Computed values

- amorphous In-Zn oxide (In:Zn = 1:5), O atom (bonded to 1 In and 3 Zn; 2.99 Å from the defect) at an O vacancy holding one H (charge -1; as H on metal; the missing O was bonded to 1 In and 3 Zn; nearest metals Zn at 1.7 Å, Zn at 1.9 Å, In at 2.1 Å, Zn at 2.6 Å and Zn at 2.9 Å): r2SCAN (remark: such values missed their lab check; a learned potential made the glass; it may ionize in a larger cell; metals trap two of the electrons, and in HSE06 such forms are almost never as stable as charge +1) ¹⁷O C_Q 2.72 MHz, EFG asymmetry parameter η 0.18
- amorphous indium gallium zinc oxide with an atomic ratio of In:Ga:Zn = 1:4:1, O atom (bonded to 1 Ga and 2 Zn; 2.65 Å from the defect) at interstitial H (charge -1; as H on metal; nearest metals Zn at 1.7 Å, Zn at 1.7 Å, Ga at 2.6 Å, Ga at 3.1 Å and In at 3.3 Å): r2SCAN (remark: such values missed their lab check; a learned potential made the glass; usually not the lowest form at this charge) ¹⁷O C_Q -4.62 MHz, EFG asymmetry parameter η 0.88
- amorphous indium gallium zinc oxide with an atomic ratio of In:Ga:Zn = 2:1:3, O atom (bonded to 2 In, 1 Ga and 1 Zn; to 2 In, 1 Ga and 2 Zn without the defect; 2.77 Å from the defect) at an O vacancy holding one H (charge -1; as H on metal; the missing O was bonded to 1 In and 2 Zn; nearest metals Zn at 1.2 Å, In at 1.8 Å, Zn at 2.0 Å, Zn at 3.2 Å and Zn at 3.3 Å): HSE06 on r²SCAN geometries (remark: such values missed their lab check; a learned potential made the glass; it may ionize in a larger cell; metals trap two of the electrons, and in HSE06 such forms are almost never as stable as charge +1) ¹⁷O C_Q -1.31 MHz
- non-crystalline In-Ga oxide of metal composition In:Ga = 3:1, O atom (bonded to 3 In and 1 Ga at 1.97 to 2.29 Å), defect-free, quenched sample 7: r²SCAN with semicore states (remark: such values missed their lab check; a learned potential made the glass) ¹⁷O C_Q 2.72 MHz
- amorphous Ga2O3, O atom (bonded to 3 Ga at 1.90 to 2.04 Å), defect-free, quenched sample 8: r²SCAN with semicore states (remark: such values missed their lab check; a learned potential made the glass) ¹⁷O C_Q -4.09 MHz
- non-crystalline Ga-Zn oxide of metal composition Ga:Zn = 2:1, O atom (bonded to 2 Ga and 1 Zn; 3.68 Å from the defect) at an O vacancy (charge +2; the missing O was bonded to 2 Ga and 1 Zn; nearest metals Zn at 1.9 Å, Ga at 1.9 Å, Ga at 3.0 Å, Zn at 3.3 Å and Ga at 3.5 Å): HSE06 on r²SCAN geometries (remark: such values missed their lab check; a learned potential made the glass) ¹⁷O C_Q 5.65 MHz
- amorphous In-Ga-Zn oxide (In:Ga:Zn = 3:1:1), O atom (bonded to 3 In and 1 Ga; 3.08 Å from the defect) at an O vacancy (charge 0; the missing O was bonded to 3 In and 1 Zn; nearest metals In at 2.0 Å, In at 2.1 Å, Zn at 2.5 Å, In at 2.7 Å and Zn at 2.9 Å): HSE06 on r²SCAN geometries (remark: such values missed their lab check; a learned potential made the glass; it may ionize in a larger cell) ¹⁷O C_Q -1.44 MHz
- amorphous In-Ga-Zn oxide (In:Ga:Zn = 2:1:2), O atom (bonded to 2 In and 2 Ga; 2.78 Å from the defect) at interstitial H (charge -1; as H on metal; nearest metals Zn at 1.6 Å, In at 2.1 Å, In at 2.6 Å, In at 3.0 Å and In at 3.4 Å): r2SCAN (remark: such values missed their lab check; a learned potential made the glass; usually not the lowest form at this charge) ¹⁷O C_Q 2.02 MHz, EFG asymmetry parameter η 0.30
- a-InGaZnO4, O atom (bonded to 2 In and 2 Zn; 2.68 Å from the defect) at an O vacancy with one H 4.2 Å away (charge -1; as H on metal; the missing O was bonded to 2 In, 1 Ga and 1 Zn; the metals nearest to the vacant site are In at 1.6 Å, In at 2.0 Å, Zn at 2.2 Å, Ga at 3.3 Å and Ga at 3.4 Å): HSE06 on r²SCAN geometries (remark: such values missed their lab check; a learned potential made the glass; metals trap two of the electrons, and in HSE06 such forms are almost never as stable as charge +1; the sign means little, as η is near 1) ¹⁷O C_Q -2.68 MHz
- amorphous In-Ga oxide (In:Ga = 1:2), O atom (bonded to 1 In and 2 Ga at 1.79 to 2.12 Å), defect-free, quenched sample 7: r²SCAN with semicore states (remark: such values missed their lab check; a learned potential made the glass) ¹⁷O C_Q 5.00 MHz
- amorphous Ga-Zn oxide (Ga:Zn = 1:1), O atom (bonded to 2 Ga and 2 Zn at 1.88 to 2.32 Å), defect-free, quenched sample 5: LAK on r²SCAN geometries (remark: such values missed their lab check; a learned potential made the glass; the sign means little, as η is near 1) ¹⁷O C_Q 2.54 MHz
- non-crystalline In-Zn oxide of metal composition In:Zn = 2:1, O atom (bonded to 2 In and 2 Zn; 3.31 Å from the defect) at an O vacancy (charge +2; the missing O was bonded to 2 In and 1 Zn; nearest metals In at 2.4 Å, Zn at 2.6 Å, In at 2.8 Å, In at 3.0 Å and In at 3.1 Å): LAK on r²SCAN geometries (remark: such values missed their lab check; a learned potential made the glass) ¹⁷O C_Q 2.36 MHz